First-principles data

β-trisilicon tetranitride (P6₃/m), Mg on the Si site neighboring Ti on the Si site, charge state -1, C1 symmetry / DFT-r2SCAN / interatomic distance d_Mg–N from the defect Mg, averaged over 3 adjacent N atoms 1.930 Å / total spin magnetic moment 1 μB